Rb2SeI4 [I4/mmm] was studied in DSH, where its calculated minimum direct energy gap equals 3.572 eV.
1T-titanium disulphide (+2.25% shear strain between [11-20] and [1-100]) was studied in DFT-LDA, where its electronic DOS in a window of about ±0.2 eV centered on the Fermi energy equals 0.184 states/eV per atom and its mean Fermi velocity ⟨v_F⟩ equals 2.877 10⁵ m/s.
Within DFT (PBEsol), ZrHgSe2 [R3m] is found to have a lattice constant a of 3.691 Å, a c-axis length of 26.41 Å, a density ρ of 7.190 g/cm^3 and a ⟨d_NN⟩ of 2.864 Å.
Lu2S2BrI [Pmm2] was studied in HSE06+D3(BJ), where its K_0 equals 28 GPa.
Within M06, MgSe [P42/mnm] (+1.6% biaxial strain in the (100) plane) is found to have a calculated minimum direct energy gap of 4.334 eV. When unstrained MgSe (zincblende, F-43m) is measured, the band gap is 4.0 eV.
Be2Cd2STe3 [Pmm2] (on the lattice of Be2Hg2STe3) was studied in HSE06 hybrid DFT (remark: without LO-TO splitting), where its top zone-centre optical mode equals 498 cm^-1.
TaPt2Se4Te2 [C2/m] was studied in optPBE-vdW, where its volume per atom equals 25.8 Å³/atom.
CsRbLi2BrCl3 [Cm] was studied in HSE06 hybrid DFT, where its volume per atom equals 30.1 Å³/atom.
MgVGe [P4/nmm] was studied in DFT-LDA, where its electronic DOS in a window of about ±0.2 eV centered on the Fermi energy equals 0.509 states/eV per atom.
Rb4SeTe [R-3m] was studied in vdW-DF3-opt1, where its K_0 equals 15 GPa.
Cr5MoSi2 [P-4m2] was studied in HSE06 hybrid DFT, where its electronic DOS in a window of about ±0.4 eV centered on the Fermi energy equals 0.451 states/eV per atom, its Γ-point frequency of the computational cell's topmost phonon branch equals 440.6 cm^-1 and its mixing energy relative to Mo3Si and Cr3Si in the Pm-3n structure equals 46.71 meV/atom.
Within HSEsol, TlLiCu2Br4 [I222] is found to have a wavenumber of the lowest-lying optical phonon at the Brillouin zone centre (negative if imaginary) of 20.03 cm^-1.
TiIrCu [I4mm] (on the lattice of TiNiCu) was studied in r2SCAN+rVV10, where its electronic DOS in a window of about ±0.2 eV centered on the Fermi energy equals 0.229 states/eV per atom and its mean Fermi velocity ⟨v_F⟩ equals 3.216 10⁵ m/s.
Within LAK, CsIn2NbTe4 [I-42m] is found to have a hole effective mass (harmonic mean over directions) of 0.445 m0.
Within HSE06 hybrid DFT, AuGaSe2 [C2] (on the lattice of AuInSe2) is found to have a calculated minimum direct energy gap of 1.286 eV.
Li2HgTe2 [I4/mmm] was studied in evGW0@r2SCAN, where its calculated bandgap equals 1.67 eV.
Ba2TlTaO6 [Fm-3m] was studied in r2SCAN+D3(BJ)-ATM, where its ΔE_f equals -2.71 eV per atom.
TaTiWSi6 [Fmm2] was studied in PET-MAD-S 1.6 (machine-learned potential), where its K_0 equals 159 GPa.
Within MACE-MPA-0 (machine-learned potential), PtPdSi4 [P4/mmm] (at 10 GPa) (remark: doubtful: it relaxed to a cell whose proportions differ from the given one's by over 8%) is found to have a volume per atom of 15.5 Å³/atom.
Co3GaAl2 [P4/mmm] was studied in rSCAN, where its volume per atom equals 11.3 Å³/atom.
Within DFT (PBEsol), CaFe2Al3 [P4/mmm] (remark: doubtful: it relaxed to a cell whose proportions differ from the given one's by over 8%) is found to have a C13 of 69.34 GPa, a C33 of 163.7 GPa, a C44 of 86.44 GPa, a maximum local spin moment of 0.581 μB, a VRH Poisson's ratio of 0.234 and a speed of sound (longitudinal, polycrystalline) of 6.693 km/s.
WRh [P4/mmm] was studied in PET-OMat-S (machine-learned potential), where its K_0 equals 286 GPa.
Within DFT (PBEsol), Mg3Hf2TiIr3Al3 [Imm2] (+0.75% biaxial strain in the (001) plane) (remark: without LO-TO splitting) is found to have a top zone-centre optical mode of 383 cm^-1.
B2AsN [P-4m2] (+1.5% biaxial strain in the (001) plane) was studied in DFT-LDA (remark: without LO-TO splitting), where its top zone-centre optical mode equals 836 cm^-1.